Simulation summary

At the optB88-vdW level, TiTaC$_2$ in P4/mmm, tetragonal shows an average DOS within approximately ±0.2 eV of the Fermi level of 0.303 states/eV per atom and a mean magnitude of the group velocity on the Fermi surface of 6.680 10⁵ m/s.

At the r2SCAN+rVV10 level, the (100) surface of W2MoGe2Si4 in Fmm2 (9.2 Å film) shows an average DOS within approximately ±0.2 eV of the Fermi level of 0.492 states/eV per atom.

At the r2SCAN level, a (110) film of CoGa (about 12 Å thick) shows an average DOS within approximately ±0.2 eV of the Fermi level of 0.534 states/eV per atom.

According to revPBE, a (110) slab of B2 RuTi (13.1 Å slab) has an average DOS within approximately ±0.2 eV of the Fermi level of 0.637 states/eV per atom.

At the PBE level, a (001) slab of ZrSi2-type HfSi$_2$ (9.1 Å slab) shows an average DOS within approximately ±0.2 eV of the Fermi level of 0.351 states/eV per atom.

According to PBE, the (010) surface of FeCo in Cmmm (16.2 Å film) has an average DOS within approximately ±0.2 eV of the Fermi level of 0.912 states/eV per atom, a spin polarization around the Fermi energy of -66.16 % and a maximum spin magnetic moment on a single atom of 2.832 μ_B.

At the LDA level, the (0001) surface of C40 TaSi2 in P6422 (6.6 Å film) shows an average DOS within approximately ±0.2 eV of the Fermi level of 0.832 states/eV per atom.

At the PBEsol level, TaTiRu2 in P4/mmm shows an average DOS within approximately ±0.2 eV of the Fermi level of 0.833 states/eV per atom and a mean magnitude of the group velocity on the Fermi surface of 2.957 10⁵ m/s.

At the PBE level, a (110) slab of TiVGe$_2$Si$_2$ in F222, orthorhombic (6.3 Å slab) shows an average DOS within approximately ±0.2 eV of the Fermi level of 0.631 states/eV per atom.

At the PBEsol level, a (010) slab of TiVSi$_4$ in Amm2, orthorhombic (5.2 Å slab) shows an average DOS within approximately ±0.2 eV of the Fermi level of 0.729 states/eV per atom.

At the PBE+D3(BJ) level, the (101) surface of CuO in P42/mmc (5.1 Å film) shows an average DOS within approximately ±0.2 eV of the Fermi level of 0.703 states/eV per atom.

According to PBE, the (110) surface of Co2GaAl in P4/mmm (4.1 Å film) has an average DOS within approximately ±0.2 eV of the Fermi level of 1.607 states/eV per atom.

According to MS2, AlB2-type ScB$_2$ has an average DOS within approximately ±0.2 eV of the Fermi level of 0.285 states/eV per atom and a mean magnitude of the group velocity on the Fermi surface of 6.128 10⁵ m/s.

At the rev-vdW-DF2 level, a sheet of HfZrSe2Te2 in Cm (2 layers) shows an average DOS within approximately ±0.2 eV of the Fermi level of 0.174 states/eV per atom.

At the PBE level, the (100) surface of BaAg2As2 in I4/mmm (6.7 Å film) shows an average DOS within approximately ±0.2 eV of the Fermi level of 0.419 states/eV per atom.

At the PBE level, VN in P6$_3$mc, hexagonal shows an average DOS within approximately ±0.2 eV of the Fermi level of 0.464 states/eV per atom and a mean magnitude of the group velocity on the Fermi surface of 2.255 10⁵ m/s.

At the PBEsol level, a (001) slab of Ni$_3$Sn$_4$ in C2/m, monoclinic (15.0 Å slab) shows an average DOS within approximately ±0.2 eV of the Fermi level of 0.563 states/eV per atom.

According to PBEsol, the (110) surface of MoGeSi in I4mm (9.2 Å film) has an average DOS within approximately ±0.2 eV of the Fermi level of 0.550 states/eV per atom.

At the LDA level, Ag in Fm-3m (remark: doubtful) shows an average DOS within approximately ±0.2 eV of the Fermi level of 0.264 states/eV per atom.

According to rev-vdW-DF2, an ultrathin sheet of CrTaSe$_4$ in Pmn2$_1$, orthorhombic (N = 2 layers) has an average DOS within approximately ±0.2 eV of the Fermi level of 0.380 states/eV per atom, a spin polarization around the Fermi energy of 14.47 % and a maximum spin magnetic moment on a single atom of 2.592 μ_B.

At the BLYP level, a (100) slab of CoNiAl$_2$ in Pmma, orthorhombic (4.0 Å slab) shows an average DOS within approximately ±0.2 eV of the Fermi level of 0.762 states/eV per atom.

At the PBE level, a (110) slab of zinc-blende InBi (14.5 Å slab) (remark: doubtful) shows an average DOS within approximately ±0.2 eV of the Fermi level of 0.052 states/eV per atom.

At the r2SCAN level, the (001) surface of Fe2Mn in I4/mmm (10.6 Å film) shows an average DOS within approximately ±0.2 eV of the Fermi level of 0.842 states/eV per atom, a spin polarization around the Fermi energy of -19.70 % and a maximum spin magnetic moment on a single atom of 2.931 μ_B.

At the PBEsol level, a film, in (110) orientation, of CoAl (ca. 8 Å thick, outermost aluminum exchanged for ruthenium) shows an average DOS within approximately ±0.2 eV of the Fermi level of 1.089 states/eV per atom, a spin polarization around the Fermi energy of -9.00 % and a maximum spin magnetic moment on a single atom of 1.243 μ_B.

According to PBE, a (100) slab of SrPdCdGa$_2$ in P4/nmm, tetragonal (6.6 Å slab) (remark: doubtful) has an average DOS within approximately ±0.2 eV of the Fermi level of 0.553 states/eV per atom.

At the PBE level, a film, in (001) orientation, of TiAl$_2$ (ca. 12 Å thick, outermost aluminum exchanged for germanium) shows an average DOS within approximately ±0.2 eV of the Fermi level of 0.500 states/eV per atom.

According to r2SCAN, the (110) surface of Al2MnCu in P4/mmm (7.9 Å film) has an average DOS within approximately ±0.2 eV of the Fermi level of 0.408 states/eV per atom, a spin polarization around the Fermi energy of -30.12 % and a maximum spin magnetic moment on a single atom of 3.422 μ_B.

According to r2SCAN, a (0001) slab of Mn$_3$Ir in P6$_3$/mmc, hexagonal (7.9 Å slab) (remark: doubtful) has an average DOS within approximately ±0.2 eV of the Fermi level of 1.074 states/eV per atom.

At the PBE level, an ultrathin sheet of CdI2-type FeBr$_2$ (N = 5 layers) shows an average DOS within approximately ±0.2 eV of the Fermi level of 0.865 states/eV per atom, a spin polarization around the Fermi energy of -100 % and a maximum spin magnetic moment on a single atom of 3.384 μ_B.

At the PBEsol level, the (100) surface of FeNiB2 in Pmn21 (7.7 Å film) (remark: doubtful) shows an average DOS within approximately ±0.2 eV of the Fermi level of 0.460 states/eV per atom.

According to PBEsol, RhCo in P$\bar{6}$m2, hexagonal has an average DOS within approximately ±0.2 eV of the Fermi level of 1.241 states/eV per atom, a mean magnitude of the group velocity on the Fermi surface of 3.369 10⁵ m/s, a spin polarization around the Fermi energy of -3.32 % and a maximum spin magnetic moment on a single atom of 1.829 μ_B.

At the PBE level, a (110) slab of MoRu$_2$Al in Fm$\bar{3}$m, cubic (4.3 Å slab) shows an average DOS within approximately ±0.2 eV of the Fermi level of 0.610 states/eV per atom.